Computed values

Compound; Space group; Theory; Remark; ΔH_mix relative to ZnTiO3 (R-3) and CdTiO3 (R-3) [meV per atom]
rhombohedral Ti2CdZnO6; No. 146; HSE06+D3(BJ)-ATM; doubtful: it includes the strain energy of another functional's geometry; 9.068